| Compound | Symmetry | System | Theory | Result | lab value |
|---|---|---|---|---|---|
| 1T'-molybdenum ditelluride | - | (001) in-plane biaxial strain of -1.6% | PBE+D3(BJ) | distance from Te to its farthest first-shell neighbor 2.785 Å; strain perpendicular to the (001) plane 2.242 % | - |
| hcp cadmium | #194 | at 6 gigapascals | PBEsol+D3(BJ) | lowest optical-branch frequency at the BZ center (negative for an imaginary mode) 59.09 cm^-1 | - |
| SrZrO3 | Pm-3m | at 5 GPa | LDA | calculated smallest valence-to-conduction band gap at the same k-point 3.542 eV | - |
| YNbO4 | I-4m2 | - | HSE06@PBE | calculated band-gap energy 3.8 eV | YNbO4 (C2/c): band gap = 4.1 eV |